Calculations on the point defect Ir_Ga in monoclinic InGaZnO4 [No. 10] (cation-ordered structure, total magnetic moment 1 μB for q = +1 and 2 μB for q = 0) with r2SCAN + one-dimensional multiphonon theory with HSE06 coupling (remark: such values missed their lab check badly, and real capture can be far faster) yield an electron capture cross-section σn at room temperature via direct multiphonon emission, defect charge q = +1 before capture of 2.6e-15 cm².
With r2SCAN meta-GGA, we obtain for an extra Cu atom in amorphous Hf2Si2O5N2 (charge 0, mean over cells' lowest sites) (remark: this method missed its lab check; a learned potential made the glass; charge or spin leaves the guest in some cells) a minimum interatomic distance to Cu of 1.92 Å.
Calculations on SiCl4/monolayer MoSe2, freestanding (coverage 0.66 × 10¹⁴ cm⁻², molecular state) with ωB97M-V//r2SCAN+rVV10 (remark: not checked against measurements) yield an adsorption energy, negative when adsorption is favourable of -0.47 eV.
Calculations on a surface Rh atom (bonded to 9 Rh, and to Sn of the adsorbate; level with the adsorbate-free surface's top heavy atom; one of 2 alike) beside intact adsorbed Sn(NMe2)4 on clean Rh(111) (adsorbate coverage of 1.01 per nm²) with r2SCAN ΔSCF on r2SCAN+rVV10 geometries (remark: its lab check passed, but had no case like this; partly dissociated, with a bond stretched by over 18%; at best metastable, as a reacted form is lower) yield a Rh 3d5/2 BE (vs. EF, one-point calibration to experiment) of 306.79 eV, a ΔBE(Rh 3d5/2) vs. the substrate peak of -0.43 eV, an initial-state contribution to the Rh 3d5/2 core-level shift relative to the substrate peak of -0.55 eV and a final-state term of ΔEB(Rh 3d5/2) relative to the substrate peak of 0.12 eV.
With GGA-PBEsol, we obtain for the band of the wag of NH2 bonded to Si (mixed with the Si-N stretch of NH2 bonded to Si; 3 modes per cell) at the reacting site before the step N-H* + SiMe3(NMe2) → N-SiMe3* + HNMe2 on Si(100)-(2×1):H,NH2 (one of each per dimer, NH2 at the same end of every dimer in a row) (supercell cross-section 1.2 nm²) (remark: not checked against measurements; less sure, as it couples to atoms that were held) an IR intensity per cell with the field normal to the surface of 160 km/mol.
Calculations on gaseous SnHMe2 (name: hydridodimethyltin) with ωB97X-D3(BJ) yield a zero-point vibrational energy (ZPVE) of 2.130 eV.
With harmonic transition-state theory on r2SCAN+rVV10//rev-vdW-DF2, we obtain for the dissociation of adsorbed CH3CHCHC into adsorbed CH2CHCHC and H on Ni(111) (remark: the same calculation in rev-vdW-DF2 missed its lab check on barriers) a log10(kf/s⁻¹) at 200 °C of 9.9, a log10(kf/s⁻¹) at 300 °C of 10.3, a log10(kf/s⁻¹) at 400 °C of 10.6 and a log₁₀(k_−1/s⁻¹), reverse step, per site with θ = 1 for each reacting adsorbate, T = 300 °C of 5.7.
With scalar-relativistic r2SCAN, we obtain for an isolated pair of neutral Ba and Lu atoms (lowest electronic state found, the interaction energy over the bare nuclei's repulsion) (remark: not checked against measurements) a screening function at an interatomic distance of 0.9 Å of 0.00733, a screening function at an interatomic distance of 1 Å of 0.00522, a screening function at an interatomic distance of 1.1 Å of 0.00376, a screening function at an interatomic distance of 1.2 Å of 0.00273, a screening function at an interatomic distance of 1.3 Å of 0.00200 and a screening function at an interatomic distance of 1.4 Å of 0.00146.